DFT results

Calculations on huntite-type YGa3(BO3)4 (No. 155) with r2SCAN, static, by perturbation theory yield a largest zero-frequency second-harmonic coefficient d for co-polarized fields of 2.04 pm/V and a powder-averaged static SHG coefficient of 1.41 pm/V.

Calculations on YAB (YAl3(BO3)4) with r2SCAN, static, by perturbation theory yield a largest zero-frequency second-harmonic coefficient d for co-polarized fields of 1.84 pm/V and a powder-averaged static SHG coefficient of 1.27 pm/V.

With r2SCAN, static, by perturbation theory, we obtain for Zn2SiSe4 (No. 82) a largest zero-frequency second-harmonic coefficient d for co-polarized fields of 29.60 pm/V and a powder-averaged static SHG coefficient of 21.67 pm/V.

Calculations on ZnB2Se4 (No. 82) with r2SCAN, static, by perturbation theory yield a largest zero-frequency second-harmonic coefficient d for co-polarized fields of 26.00 pm/V and a powder-averaged static SHG coefficient of 19.03 pm/V.